First-principles data

Formula, Space group, Theory, Result
nickel selenide Ni2Se, R-3m, DFT-HSE06, calculated E_g 0.00 eV
Ni2HfGa, Fm-3m, DFT-PBE, density ρ 10.76 g/cm^3; signed distance to the hull of all other phases (positive above) 14 meV atom⁻¹; energy of cohesion 5.18 eV per atom; total density of states (TDOS) at E_F 0.73 per eV per atom
lithium thallium bromide LiTl3Br6, P-3m1, r2SCAN+rVV10, total magnetic moment per atom 0.00 μ_B/atom
potassium niobium oxide KNbO3, Pm-3m, DFT-PBE, total magnetic moment per atom 0.00 μ_B/atom
LaZnNTe, Pna21, DFT-r2SCAN, heat of formation -1.13 eV per atom
ScCrO2F2, I4_1md, DFT-HSE06, calculated E_g 4.13 eV
NaMgCd3P3, P21/m, DFT-r2SCAN, total magnetic moment per atom 0.00 μ_B/atom
ZrBC, Cmcm, DFT-r2SCAN, heat of formation -0.72 eV per atom
barium magnesium germanide BaMg2Ge2, I4/mmm, r2SCAN+rVV10, total magnetic moment per atom 0.00 μ_B/atom
BiGeTaO6, Cc, r2SCAN+rVV10, total magnetic moment per atom 0.00 μ_B/atom
calcium cadmium nitride Ca2CdN2, I4/mmm, DFT-r2SCAN, ε_∞ (r2SCAN) 6.59
Gd-Cu-Zn compound GdCuZn, Pnma, DFT-PBE, density ρ 8.18 g/cm^3; signed distance to the hull of all other phases (positive above) -7 meV atom⁻¹; energy of cohesion 3.10 eV per atom; total density of states (TDOS) at E_F 0.61 per eV per atom
K3SbS4, I-43m, DFT-r2SCAN, density ρ 2.61 g/cm^3
thallium lead tin fluoride Tl2PbSnF6, P1, r2SCAN+rVV10, rigidity modulus 9 GPa
platinum aluminum silicide Pt4AlSi, P4/nmm, DFT-PBEsol, calculated E_g 0.00 eV
sodium calcium vanadium selenide NaCaV2Se4, P2/m, r2SCAN+rVV10, heat of formation -1.39 eV per atom
Eu-Pt-Al-Sn compound EuPtAlSn, Cmc2_1, DFT-r2SCAN, total magnetic moment per atom 1.75 μ_B/atom
Hf-Ni-Ga compound HfNiGa, P-6m2, DFT-PBE, incompressibility 141 GPa
Mg2PtCuIn2, Fdd2, DFT-PBE, heat of formation -0.33 eV per atom
metavariscite AlPO4·2H2O, -, r2SCAN+rVV10, total magnetic moment per atom 0.00 μ_B/atom
silver gold telluride AgAuTe4, P2/c, DFT-r2SCAN, heat of formation -0.09 eV per atom
H4P2O2, P1, r2SCAN+D4, calculated E_g 4.32 eV
potassium scandium fluoride KSc2F7, I4/mmm, DFT-r2SCAN, calculated E_g 6.09 eV
cobalt fluoride CoF3, Imma, r2SCAN+U fit to orders, width of the magnon spectrum from mapping the energies of magnetic orders onto a spin model 78 meV; Weiss constant from a fit to ordered spin states -653 K; spin-wave velocity (total-energy mapping) 28.4 km s⁻¹; T_N^MF (total-energy mapping) 606 K